Within r2SCAN, MgBi2N (P6_3/mmc, hexagonal) (remark: doubtful) is found to have a density of states within about 0.2 eV of the Fermi level of 0.381 states/eV per atom.
Within HSE06, YPd2Zn3 (P6/mmm, hexagonal) is found to have a computed band gap of 0.00 eV.
As measured, Kr (solid, Fm-3m) at ambient pressure has a band gap of 11.7 eV (from Wannier series limit, n=2 and 3 lines, optical exciton series). Within HSE06+D3, krypton (Fm-3m, cubic) (P = 8 GPa) is found to have a computed smallest direct gap of 9.311 eV and a median energy of the optical transitions of 14.27 eV.
Zr2HfPdSi4 (Pm, monoclinic) (+3.6% strain along [100], no Poisson relaxation) was studied in PBEsol, where its density of states within about 0.2 eV of the Fermi level equals 0.551 states/eV per atom, its energy relative to the unstrained cell equals 15.71 meV/atom and its uniaxial stress, positive in tension equals 7.946 GPa.